Simulation summary

Task: estimate the r2SCAN result for Cr₂Pd₉Sb in P4/mmm.
Answer: nearest-neighbour bond length d(Cr–Pd) 2.73 Å, smallest palladium–palladium separation d_min 2.75 Å and nearest-neighbour bond length d(Pd–Sb) 2.80 Å

Q: What does r2SCAN give for AgMgSc₂ in P4/mmm?
A: The nearest-neighbour bond length d(Sc–Ag) is 3.02 Å and the nearest-neighbour bond length d(Sc–Mg) is 3.02 Å.

Task: estimate the r2SCAN result for Au₆Ba₅ in Cmmm.
Answer: smallest gold–gold separation d_min 2.79 Å and nearest-neighbour bond length d(Ba–Au) 3.30 Å

Q: What does r²SCAN+rVV10 give for AgCl₆RbTl in C2?
A: The nearest-neighbour bond length d(Ag–Cl) is 2.46 Å, the nearest-neighbour bond length d(Tl–Cl) is 2.51 Å and the nearest-neighbour bond length d(Rb–Cl) is 3.22 Å.

Task: estimate the r2SCAN result for CGe₂Y₄ in Cmce.
Answer: nearest-neighbour bond length d(Y–C) 2.37 Å and nearest-neighbour bond length d(Y–Ge) 2.94 Å

Task: estimate the r²SCAN+rVV10 result for Cs2KLuAs2 in Ibam.
Answer: nearest-neighbour bond length d(Lu–As) 2.78 Å, nearest-neighbour bond length d(K–As) 3.30 Å and nearest-neighbour bond length d(Cs–As) 3.64 Å

Task: estimate the r²SCAN+rVV10 result for Cs₃Te₆Th₂Tl in C2/m.
Answer: nearest-neighbour bond length d(Th–Te) 2.97 Å, nearest-neighbour bond length d(Tl–Te) 3.41 Å and nearest-neighbour bond length d(Cs–Te) 3.69 Å

Q: What does r2SCAN give for Ca₂Cl₃O₂ in C2/m?
A: The smallest oxygen–oxygen separation d_min is 1.34 Å, the nearest-neighbour bond length d(Ca–O) is 2.33 Å and the nearest-neighbour bond length d(Ca–Cl) is 2.73 Å.